Calculations on amorphous Zn0.54In0.22Sn0.19Ga0.05O1.325 with r²SCAN+rVV10 (remark: a learned potential made the glass) yield a phonon heat capacity Cv(500 K) in the harmonic approximation of 0.489 kJ/(kg K) and a phonon heat capacity Cv(600 K) in the harmonic approximation of 0.503 kJ/(kg K).

Calculations on amorphous Si0.68Al0.26B0.06OxNy (N/(N+O) = 0.45) with r²SCAN+rVV10 (remark: a learned potential made the glass) yield a phonon heat capacity Cv(100 K) in the harmonic approximation of 0.209 kJ/(kg K), a phonon heat capacity Cv(150 K) in the harmonic approximation of 0.367 kJ/(kg K), a phonon heat capacity Cv(200 K) in the harmonic approximation of 0.508 kJ/(kg K), a phonon heat capacity Cv(250 K) in the harmonic approximation of 0.629 kJ/(kg K), a phonon heat capacity Cv(300 K) in the harmonic approximation of 0.731 kJ/(kg K) and a phonon heat capacity Cv(400 K) in the harmonic approximation of 0.884 kJ/(kg K).